Crystal; Symmetry; Case; Theory; Remark; Result; experiment
Pb4GeTe5; C2/m, No. 12; point defect V_Pb^{0} (site 2 of 2), 30-atom cell, from the pure elements; PET-MAD-S 1.6 (machine-learned potential); -; energy of formation 0.83 eV; -
Ba4Fe3PbO12; Im-3m, No. 229; point defect Sr_Ba, 1 in 8; PBEsol+DMFT; -; "maximum dynamically screened moment of a d shell in the paramagnetic state 3.795 μB; highest instantaneous on-site magnetic moment of the d electrons 3.951 μB"; -
BaRh2Zn; R-3m, No. 166; (10-10) surface plane, 7.7 Å film; r²SCAN+SOC; doubtful: it includes the strain energy of another functional's geometry; surface energy γ 1.28 J/m²; -
Cu2CdGeSeS3; Cm, No. 8; -; MACE-MPA-0 (machine-learned potential); -; formation enthalpy -0.40 eV per atom; -
GaAlSeS; P-3m1, No. 164; 2D sheet, 2 layers; HSE06+D3; -; calculated E_g (direct) 3.349 eV; -
HfNbTi3C5; R3m; Ta substituting for Ti (site 3 of 3), 1 in 12; HSE06; -; electronic density of states near the Fermi level (within about 0.4 eV) 0.178 states/eV per atom; -
BaPtAuBi2; -; (100) surface slab, about 10 Å thick (on the ordered crystal's own axes); PBEsol; -; "lattice parameter along the a axis 4.887 Å; unit-cell parameter b 10.98 Å; nearest-neighbor distance averaged over all atoms 2.865 Å; separation of the outermost nuclei along the surface normal 8.288 Å"; -
Y2SnTe4; C2/m, No. 12; -; PBEsol; -; "S-wave velocity of the polycrystalline material 1.713 km s⁻¹; θ_D from the mean sound velocity 175.1 K"; -
Sr3Bi2S4Te2; R-3m, No. 166; point defect Cs_Sr (site 2 of 2), 1 in 9; r²SCAN+D3(BJ); doubtful: the moment doesn't fit the electron count, so bands are partly filled on this k-mesh; "total magnetization of the cell 0.778 μB; max. atomic spin moment m_s 0.281 μB"; -
Sc2HfP2; P4/mbm; -; PBEsol; -; "electronic density of states near the Fermi level (within about 0.2 eV) 0.783 states/eV per atom; G_H 81.86 GPa; Hill-averaged Young's modulus 198.8 GPa; c11 234.3 GPa; c12 41.65 GPa; c13 74.43 GPa"; -
ZnS; Cm; Si substituting for S (site 4 of 5), 1 in 20; HSE06; doubtful; "calculated widest band gap in the vicinity of the Fermi level 1.320 eV; total magnetization of the cell 0.500 μB; max. atomic spin moment m_s 0.143 μB"; undoped ZnS (zinc blende, F-43m): band gap = 3.7 eV
B2 RuSi; -; -; r²SCAN+SOC; -; electronic density of states near the Fermi level (within about 0.4 eV) 0.137 states/eV per atom; -
Fe3Co7; P-6m2, No. 187; -; r²SCAN+rVV10; -; "electronic density of states near the Fermi level (within about 0.4 eV) 0.881 states/eV per atom; electron spin polarization in an energy window around E_F -71.00 %; max. atomic spin moment m_s 2.852 μB"; -
Ir2Co3Ag; P3m1, No. 156; (11-20) surface plane, 5.3 Å film; PBEsol; -; vacuum work function 4.85 eV; -
AlGeTe3; P-31m, No. 162; 2D sheet, 1 layer; PBEsol+D3(BJ); -; directionally averaged hole effective mass (harmonic mean) 0.216 m_e; -
Zr2ZnN; Cmcm, No. 63; (100) surface plane, 8.1 Å film; HSE06; -; electronic density of states near the Fermi level (within about 0.2 eV) 0.482 states/eV per atom; -
diamond cubic Si; Fd-3m, No. 227; (311) surface plane, 6.6 Å film, hydrogen-capped; GW (G0W0 from r²SCAN); -; calculated bandgap 3.25 eV; bulk Si (Fd-3m): band gap = 1.1 eV (bulk)
HfTiIr4Zn2; P4/mmm, No. 123; point defect Zr_Ti, 1 in 4; OFR2; doubtful: it includes the strain energy of another functional's geometry; substitution energy E_sub 0.28 eV; -
HgZn2S2Se; P3m1; (11-20) surface, 9.9 Å film; LDA; doubtful: it includes the strain energy of another functional's geometry; surface energy γ 0.42 J/m²; -
CaTiF5; C2/c, No. 15; point defect Pb_Ti, 16.7% Pb; HSE06; -; "calculated ε(lowest unoccupied) − ε(highest occupied) 1.688 eV; total magnetization of the cell 4 μB; max. atomic spin moment m_s 0.767 μB"; -
CrGe; P6/mmm, No. 191; (10-10) surface plane, 5.7 Å film; LDA; doubtful; vacuum work function 4.41 eV; -
Hf4ZrC4; I4/m, No. 87; point defect P_C, 1 in 16; r²SCAN; -; "lattice parameter along the a axis 7.450 Å; c 4.655 Å; mean distance between the dopant and its 6 nearest neighbours 2.462 Å; lattice volume change on a per-atom basis 2.253 %"; -
scheelite-type ScVO4; I4_1/a, No. 88; (001) surface plane, 10.6 Å film; HSE06; -; "nearest-neighbor distance averaged over all atoms 1.773 Å; geometric slab thickness excluding atomic radii 9.786 Å; shortest nearest-neighbor distance 1.675 Å"; -
Ti2Al; P-62m, No. 189; (10-10) surface plane, 17.3 Å film; HSE06; -; calculated bandgap 0.00 eV; -
Zr8ZnN4; P-1, No. 2; point defect V_Zr^{0} (site 1 of 2), 26-atom cell, from the pure elements; PBEsol; doubtful: it relaxed to a cell whose proportions differ from the given one's by over 8%; energy of formation 3.40 eV; -
KCuTe; P6_3/mmc, No. 194; point defect Te_i^{0}, 24-atom cell; HSE03; doubtful; calculated widest band gap in the vicinity of the Fermi level 0.705 eV; -
Ga7AlTe2Se6; P3m1, No. 156; -; DSH; -; "calculated widest band gap in the vicinity of the Fermi level 1.888 eV; calculated ε(lowest unoccupied) − ε(highest occupied) 1.888 eV"; -
Sc3RuPd2; P4/mmm, No. 123; -; r²SCAN; -; formation enthalpy -0.88 eV per atom; -
CaS2C2O6F6; R-3, No. 148; 2D sheet, 1 layer; LDA; -; E_vac − E_CBM 1.07 eV; -
Sc2AlB3N6; P31m; -; PBEsol; -; atomic volume 9.4 Å³/atom; -
Sr2UNiO6; Fm-3m, No. 225; -; PBEsol; doubtful; calculated bandgap 0.67 eV; -
Hf3Fe2Cu; P4/mmm; -; r²SCAN+rVV10; -; formation enthalpy -0.12 eV per atom; -